DFT results

We ran r2SCAN on Sc$_2$In (P6$_3$/mmc, No. 194) and found that its mean atoms-in-molecules (AIM) basin volume for Sc is 14.5 Å3 and its mean atoms-in-molecules (AIM) basin volume for In is 40.0 Å3.
When MgIn2TiO6 (R3) is calculated with r2SCAN, the mean atoms-in-molecules (AIM) basin volume for Mg is 4.7 Å3, the mean atoms-in-molecules (AIM) basin volume for In is 11.9 Å3, the mean atoms-in-molecules (AIM) basin volume for Ti is 6.9 Å3 and the mean atoms-in-molecules (AIM) basin volume for O is 13.1 Å3.
When CsTlSiS$_3$ (P$\bar{1}$, No. 2) is calculated with r²SCAN+rVV10, the mean atoms-in-molecules (AIM) basin volume for Cs is 37.4 Å3, the mean atoms-in-molecules (AIM) basin volume for Tl is 32.7 Å3, the mean atoms-in-molecules (AIM) basin volume for Si is 5.9 Å3 and the mean atoms-in-molecules (AIM) basin volume for S is 33.6 Å3.
We ran r2SCAN on Ra$_4$NpN$_5$ (I4, No. 79) and found that its mean atoms-in-molecules (AIM) basin volume for Ra is 29.1 Å3, its mean atoms-in-molecules (AIM) basin volume for Np is 16.2 Å3 and its mean atoms-in-molecules (AIM) basin volume for N is 17.3 Å3.
We ran r2SCAN on Cr$_2$GaC (R$\bar{3}$m, No. 166) and found that its mean atoms-in-molecules (AIM) basin volume for Cr is 9.8 Å3, its mean atoms-in-molecules (AIM) basin volume for Ga is 17.8 Å3 and its mean atoms-in-molecules (AIM) basin volume for C is 10.1 Å3.
When Cs3Ag3Sb2 (R-3m) is calculated with r²SCAN+rVV10, the mean atoms-in-molecules (AIM) basin volume for Cs is 38.8 Å3, the mean atoms-in-molecules (AIM) basin volume for Ag is 28.7 Å3 and the mean atoms-in-molecules (AIM) basin volume for Sb is 43.6 Å3.
When Cu$_5$Te$_6$ (C2/m, No. 12) is calculated with r2SCAN, the mean atoms-in-molecules (AIM) basin volume for Cu is 13.4 Å3 and the mean atoms-in-molecules (AIM) basin volume for Te is 29.6 Å3.
When La$_2$YScSe$_6$ (P2$_1$/c, No. 14) is calculated with r²SCAN+rVV10, the mean atoms-in-molecules (AIM) basin volume for La is 22.1 Å3, the mean atoms-in-molecules (AIM) basin volume for Y is 14.7 Å3, the mean atoms-in-molecules (AIM) basin volume for Sc is 10.6 Å3 and the mean atoms-in-molecules (AIM) basin volume for Se is 33.2 Å3.
When Ba2Ag3In5 (Ibam) is calculated with r2SCAN, the mean atoms-in-molecules (AIM) basin volume for Ba is 28.8 Å3, the mean atoms-in-molecules (AIM) basin volume for Ag is 26.6 Å3 and the mean atoms-in-molecules (AIM) basin volume for In is 27.7 Å3.
When Sr12Mn6O23 (P-1) is calculated with r²SCAN+U, the mean atoms-in-molecules (AIM) basin volume for Sr is 16.0 Å3, the mean atoms-in-molecules (AIM) basin volume for Mn is 7.5 Å3 and the mean atoms-in-molecules (AIM) basin volume for O is 13.3 Å3.
When Nb$_4$AuSnB$_2$ (P$\bar{6}$m2, No. 187) is calculated with r2SCAN, the mean atoms-in-molecules (AIM) basin volume for Nb is 14.0 Å3, the mean atoms-in-molecules (AIM) basin volume for Au is 23.1 Å3, the mean atoms-in-molecules (AIM) basin volume for Sn is 23.9 Å3 and the mean atoms-in-molecules (AIM) basin volume for B is 12.2 Å3.
We ran r²SCAN+rVV10 on Sc$_2$Te$_3$ (Fdd2, No. 43) and found that its mean atoms-in-molecules (AIM) basin volume for Sc is 12.0 Å3 and its mean atoms-in-molecules (AIM) basin volume for Te is 43.0 Å3.